DFT results

DFT-HSE06 predicts that an As vacancy near the interface of Al2O3 on cation-terminated In0.5Ga0.5As(001) (4.9 Å into the In0.5Ga0.5As from interface 1, the upper cation-terminated (001) face of In0.5Ga0.5As against Al2O3, at a site bonded to 2 Ga + 2 In) (remark: one site in one model; one charge is only metastable; includes a wider rearrangement of the stack; not converged with the cell's size; this method missed its lab check; includes rebonding) has an optical (vertical) defect level for charge +2 → +1, referenced to the valence band edge of In0.5Ga0.5As of 0.28 eV, a lattice relaxation energy following the vertical +2 → +1 transition of 0.84 eV and a configuration coordinate displacement ΔQ for the +2/+1 transition of 12.6 amu^½ Å.
DFT-HSE06 gives As substituting for Ga near the pseudomorphic In0.5Ga0.5As/InP(001) interface (2.3 Å deep in In0.5Ga0.5As, measured from interface 1, 4-fold coordinated by As) (remark: one site in one model; this method missed its lab check) an optical (vertical) defect level for charge +1 → 0, referenced to the valence band edge of In0.5Ga0.5As of 0.59 eV, a lattice relaxation energy following the vertical +1 → 0 transition of 0.13 eV, an optical (vertical) defect level for charge 0 → +1, referenced to the valence band edge of In0.5Ga0.5As of 0.34 eV, a lattice relaxation energy following the vertical 0 → +1 transition of 0.13 eV and a configuration coordinate displacement ΔQ for the +1/0 transition of 1.9 amu^½ Å.